When a pair made of a lanthanum substitutional on hafnium and a fluorine substitutional on oxygen in hafnium oxide (Pca2<sub>1</sub>) (minimum-energy configuration at every charge state) is calculated with DD-r2SCAN (remark: not checked against measurements), the lowest principal elastic dipole moment at charge 0 (positive sign: defect expands the lattice) is 16.5 eV, the middle principal value of the elastic dipole tensor P<sub>ij</sub> at q = 0 (positive = expands the crystal) is 17.9 eV and the largest eigenvalue of the defect force-dipole tensor at charge 0 (positive when the defect expands the lattice) is 25.6 eV.
We ran hybrid DFT (HSE06) on Ga on Si's site next to Si on C's site in 4H-SiC (P63mc) (in its lowest form at each charge) (remark: the pair may not be bound; not checked against measurements) and found that its lowest of the three principal elastic dipole components, charge -1, Fermi level pinned to the VBM (positive = lattice dilation) is 25.1 eV, its second-largest principal value of the elastic dipole tensor P<sub>ij</sub> at q = -1 with the Fermi level at the valence band edge (positive sign for expansion) is 27.4 eV and its largest principal value of the elastic dipole tensor in charge state -1 with the Fermi level at the VBM (positive for lattice expansion) is 31.7 eV.
We ran DFT (r2SCAN) on Au on Si's site next to Te on Si's site in diamond cubic Si (Fd-3m) (in its lowest form at each charge) and found that its lowest principal elastic dipole moment at charge 0 (positive sign: defect expands the lattice) is 4.9 eV, its middle principal value of the elastic dipole tensor P<sub>ij</sub> at q = 0 (positive = expands the crystal) is 11.4 eV and its largest eigenvalue of the defect force-dipole tensor at charge 0 (positive when the defect expands the lattice) is 13.5 eV.